formula, space group, system, functional, remark, result, measured
V6GaSi, Pm-3, +3% biaxial strain in the (001) plane, vdW-DF-cx, -, net spin moment 0.0 μ_B/atom, -
4H-carborundum, -, under uniaxial strain of +2.4% in the [11̄00] direction, PBEsol, -, mean strain normal to the load axis -0.342 %, -
Mn₂Pb₂SnO₈, C2, -, PBE+U, -, net spin moment 0.3 μ_B/atom, -
RbAgIn₂Br₈, P1̄, at 1 gigapascals, GLLB-SC, -, effective mass of electrons 0.41 m0, -
wurtzite cadmium(II) selenide, -, -, PBEsol, -, isotropic shear modulus μ (Hill approximation) 15.16 GPa; E_VRH 41.50 GPa; C11 74.16 GPa; C12 45.25 GPa; C13 38.23 GPa, "shear modulus 15 GPa (polycrystal, 298 K), Young's modulus 42 GPa, C11 70.46 GPa (hexagonal, single crystal, 298 K), C12 45.2 GPa (single crystal, 298 K), C13 39.3 GPa (hexagonal, point group 6mm, single crystal)"
MgMn₆Sn₆, P6/mmm, "(0001) biaxial strain, ε = +1%", PBEsol, -, calculated electronic band gap 0.0 eV, -
LaCN₂Cl, P2₁/m, "(001) biaxial strain, ε = +1.5%", PBEsol, -, energy difference ΔE with respect to the unstrained lattice 4.036 meV/atom; mean biaxial stress (tension positive) 2.840 GPa, -
ordered AlP₀.₂₅As₀.₃₇₅Sb₀.₃₇₅, P3m1, at the lattice parameters of Ga₈P₂As₃Sb₃, LDA, -, calculated E_g^dir 0.162 eV, -
GaAl₂PAs₂, P3m1, under uniaxial strain of -0.5% in the [0001] direction, HSE06@PBE, -, calculated E_g^dir 2.216 eV, -
LaBiAl₂O₆, P4/nbm, -, r2SCAN, -, effective mass of electrons 0.58 m0, -
In₆P₅As, Cm, under uniaxial strain of +2% in the [001] direction, HSE06@PBE, -, calculated electronic band gap 1.1 eV, -
Mg₅Co₉P₇, P6̄, under uniaxial strain of +2% in the [0001] direction, PBEsol, -, density of electronic states g(E) within roughly 0.4 eV on either side of the Fermi level 0.644 states/eV per atom; energy difference ΔE with respect to the unstrained lattice 2.584 meV/atom; σ_uniaxial (tensile > 0) 3.349 GPa, -
VSiC2, P3m1, -, PET-MAD-S 1.6 (machine-learned potential), -, bulk modulus B_0 211 GPa, -
BiSbS₃, -, 2D sheet, PBE, doubtful, harmonic mean of the directional hole effective masses 0.694 m0, -
ordered W₀.₅Mo₀.₅O₃, P4cc, "(001) biaxial strain, ε = +1%", HSE06@PBE, -, calculated electronic band gap 2.3 eV, -
ordered PtGe₀.₅Si₀.₅, P2₁/m, at the lattice parameters of Ni₂GeSi, optB88-vdW, -, density of electronic states g(E) within roughly 0.2 eV on either side of the Fermi level 0.213 states/eV per atom, -